| formula | case | method | remark | intrinsic coercive field from the maximum slope of the switching path, forward [MV/cm] | backward-switching intrinsic E_c, from the steepest gradient of the energy–polarization path [MV/cm] |
|---|---|---|---|---|---|
| wurtzite AlN with Ca on 25% of the cation sites and Ta on 12.5% of the cation sites | stress-free, one quasi-random Al30Ca12Ta6N48 cell, uniform polarization reversal through the layered hexagonal structure | DFT (LDA) | the same calculation in r2SCAN+rVV10 missed its lab check; real films switch at far lower fields | 16.3 | 12.4 |